DFT results

At the DFT (r2SCAN) level, Pbca-ZrO$_{2}$ (antipolar orthorhombic polymorph) (clamped to the polar phase's (101) plane at +1% biaxial strain, in its own lowest orientation) (remark: not checked against measurements) shows an energy difference from the polar Pca2_1 film, E − E$_{film}$(Pca2_1) of -5.4 meV per formula unit. According to r²SCAN+rVV10//rev-vdW-DF2, the reaction Cu(Me-amd)* → Cu(CH3NC(CH3)NCH2)* + H* on Al-terminated θ-CuAl2(001) precovered with 6.2 C2H5 per nm² (1.46 nm² cell, Me-amd: N,N'-dimethylacetamidinate) (remark: the same calculation in rev-vdW-DF2 missed its lab check on clean surfaces' barriers; the layer has a lower arrangement that the search missed; the surface itself rearranges; the layer rearranges into a higher form than its reference, and a lower one may exist) has a saddle-point energy with respect to the gaseous reactant of -1.71 eV and a transition-state energy relative to that on the clean surface, both referenced to the gas phase of 2.56 eV. According to DFT (r2SCAN), a Si vacancy near the interface of SiO2 on 4H-SiC(1-100) (2.8 Å into the 4H-SiC from interface 1, at a site bonded to 4 C) (remark: one site in one model; the same calculation in HSE06 missed its lab check) has a spacing of the (q/q−1) and (q+1/q) charge transition levels, U_eff = ε(q/q−1) − ε(q+1/q), at q = -2 of 0.66 eV and a spacing of the (q/q−1) and (q+1/q) charge transition levels, U_eff = ε(q/q−1) − ε(q+1/q), at q = -3 of 0.60 eV. At the hybrid DFT (HSE06) level, an O vacancy with added 2 H near the interface of monoclinic HfO2(001) on amorphous SiO2 (5.9 Å into the monoclinic HfO2 from interface 1) (remark: one site in one model; its depth differs with its charge; not checked against measurements) shows a passivation reaction energy (negative if exothermic) exchanging atoms with H2 molecules (Fermi level at mid-gap of monoclinic HfO2) of -1.57 eV. According to DFT (r2SCAN), a complex of a C antisite on the Si site and a C antisite on the Si site in zinc-blende SiC (3C polytype, charge +2, Cs symmetry, local vibrational mode: the 4th highest of 6, mostly of atoms other than the defect's C and C, in a phonon gap) (remark: the structure may be metastable in r2SCAN) has a kinetic-energy fraction of the mode carried by the higher-contributing of 2 C atoms 1.61 Å from the defect's C of 0.23 and a fractional contribution to the mode kinetic energy from the lesser contributor of 2 carbon atoms 1.61 Å from the defect's carbon of 0.21. At the RPBE//rev-vdW-DF2 level, splitting of OC(O)CC(O)O* into co-products CC(O)O* and CO$_{2}$* on the (100) face of iridium (remark: not checked against measurements) shows a reaction energy with each species adsorbed separately of 0.24 eV. According to PBEsol on rescaled r²SCAN geometries, interstitial Br in Ta2N (P-31m) (most stable site, Br next to 6 Ta and 3 N, host Ta/N displaced off the lattice sites, Br taken from HBr with release of H2) (remark: not checked against measurements; the lowest interstitial has a host atom off its site, which may take a high barrier to reach; in the undisturbed crystal it would dissolve less, bind to vacancies more strongly and perhaps move faster; the small cell strains the interstitial, raising its energy) has a dissolution energy neglecting zero-point vibrations of 7.83 eV and a solution energy E$_{sol}$ with r²SCAN ZPE of 7.85 eV. According to LC-ωPBE-D3(BJ)/SMD//B3LYP-D4, Si-Cl bond cleavage in Si(SiH$_{3}$)$_{3}$-Cl (cluster model of halogen-etched Si) by aqueous HF$_{2}$⁻ (6 further explicit waters, etchant at 1 mol/L, associative path) (remark: this method missed its lab check) has a G$_{rel}$ of the reactant complex (RC) at 25 °C, with the infinitely separated reactants set to zero of 24.4 kJ/mol, a Gibbs energy of the addition intermediate at 25 °C measured from the isolated reactants of 4.5 kJ/mol and a Gibbs energy ΔG of the post-reactive complex relative to the reactants at infinite separation (25 °C) of -14.0 kJ/mol.